{"formula": "ScCp3 adsorbed on α-cristobalite SiO2(101) with 4.9 single silanols per nm²", "case": "coverage 0.61 per nm², intact", "xc": "RPBE-D3//r²SCAN+rVV10", "remark": "the same calculation in r2SCAN+rVV10 missed its lab check; partly dissociated, with a bond stretched by over 18%", "adsorption energy (negative if bound) [eV]": -1.10}
{"formula": "CF4 adsorbed on Si(100)-(2×1), with one F on each dimer atom", "case": "coverage 0.85 per nm², intact", "xc": "r²SCAN+rVV10", "remark": "not checked against measurements", "adsorption energy (negative if bound) [eV]": -0.27}
{"formula": "SiCl4 on bare alpha-Al2O3(0001)", "case": "coverage 0.73 per nm², intact", "xc": "HSE06-D3//r²SCAN+rVV10", "remark": "not checked against measurements; at best metastable, as a reacted form is lower in r2SCAN+rVV10", "adsorption energy (negative if bound) [eV]": -0.90}